- DyCu2Ga2 [I4/mmm]: PET-OMat-S (machine-learned potential) C44 26.75 GPa, isotropic Poisson ratio (VRH) 0.367, longitudinal sound velocity vl (polycrystalline) 3.920 km s⁻¹, S-wave velocity of the polycrystalline material 1.795 km s⁻¹, elastic-constant Debye temperature TD 233.0 K
- VCo3Se6 [R-3]: SevenNet-0 (machine-learned potential) C44 38.62 GPa, isotropic Poisson ratio (VRH) 0.295, longitudinal sound velocity vl (polycrystalline) 4.040 km s⁻¹, S-wave velocity of the polycrystalline material 2.177 km s⁻¹, elastic-constant Debye temperature TD 277.2 K
- In6GaAs7 [R3], on the lattice of In6GaP7: MACE-MPA-0 (machine-learned potential) C44 17.29 GPa, isotropic Poisson ratio (VRH) 0.390, longitudinal sound velocity vl (polycrystalline) 4.329 km s⁻¹, S-wave velocity of the polycrystalline material 1.841 km s⁻¹, elastic-constant Debye temperature TD 209.6 K
- ScCr2AlO6 [R3]: LDA+U C44 133.8 GPa, largest on-site spin moment 2.586 μ_B, isotropic Poisson ratio (VRH) 0.292, longitudinal sound velocity vl (polycrystalline) 9.072 km s⁻¹, S-wave velocity of the polycrystalline material 4.915 km s⁻¹, elastic-constant Debye temperature TD 769.5 K
- Sn9Si7 [P3m1]: SevenNet-l3i5 (machine-learned potential) C44 15.09 GPa, isotropic Poisson ratio (VRH) 0.340, Vickers hardness predicted by an empirical model 2.746 GPa, longitudinal sound velocity vl (polycrystalline) 4.051 km s⁻¹, S-wave velocity of the polycrystalline material 1.994 km s⁻¹, elastic-constant Debye temperature TD 217.7 K
- Hf5MoIr4 [P4/mmm]: SevenNet-l3i5 (machine-learned potential) C44 18.15 GPa, isotropic Poisson ratio (VRH) 0.464
- GeSn8C [R3m]: PET-OMAD-S (machine-learned potential) C44 14.96 GPa, isotropic Poisson ratio (VRH) 0.340, Vickers hardness predicted by an empirical model 2.533 GPa, longitudinal sound velocity vl (polycrystalline) 3.445 km s⁻¹, S-wave velocity of the polycrystalline material 1.695 km s⁻¹, elastic-constant Debye temperature TD 183.6 K
- ScGaSi2 [P-3m1]: SevenNet-l3i5 (machine-learned potential) C44 17.20 GPa, isotropic Poisson ratio (VRH) 0.434, longitudinal sound velocity vl (polycrystalline) 5.042 km s⁻¹, S-wave velocity of the polycrystalline material 1.724 km s⁻¹, elastic-constant Debye temperature TD 221.0 K
- dititanium trioxide [Ia-3], on the lattice of Mn2O3: PBEsol C44 63.46 GPa, largest on-site spin moment 0.768 μ_B, isotropic Poisson ratio (VRH) 0.372, longitudinal sound velocity vl (polycrystalline) 8.035 km s⁻¹, S-wave velocity of the polycrystalline material 3.623 km s⁻¹, elastic-constant Debye temperature TD 559.1 K [experiment: unstrained Ti2O3 (α-Al2O3 type (trigonal), R-3c): Debye temperature = 689.6 K (single crystal, 300 K, from elastic constants, from Hill average moduli, ultrasonic pulse); unstrained Ti2O3 (α-Al2O3 type, R-3c): Poisson's ratio = 0.303 (300 K, Hill average of single-crystal constants, ultrasonic pulse), longitudinal speed of sound = 8.523 km/s (300 K, Hill average of single-crystal constants, ultrasonic pulse), transverse speed of sound = 4.543 km/s (296 K, Hill average of single-crystal constants, ultrasonic pulse)]
- Pt2ZnIn2 [P-3m1], at 8 GPa: PET-MAD-S 1.6 (machine-learned potential) C44 67.92 GPa, isotropic Poisson ratio (VRH) 0.354, longitudinal sound velocity vl (polycrystalline) 4.275 km s⁻¹, S-wave velocity of the polycrystalline material 2.030 km s⁻¹, elastic-constant Debye temperature TD 261.9 K
- Nb4FeIr3 [I4/mmm]: SevenNet-0 (machine-learned potential) C44 52.16 GPa, isotropic Poisson ratio (VRH) 0.442, longitudinal sound velocity vl (polycrystalline) 4.306 km s⁻¹, S-wave velocity of the polycrystalline material 1.392 km s⁻¹, elastic-constant Debye temperature TD 187.3 K
- Ba2Mg4Ni2ZnCd [P4mm]: PET-OMat-S (machine-learned potential) C44 18.28 GPa, isotropic Poisson ratio (VRH) 0.325, longitudinal sound velocity vl (polycrystalline) 3.558 km s⁻¹, S-wave velocity of the polycrystalline material 1.813 km s⁻¹, elastic-constant Debye temperature TD 207.2 K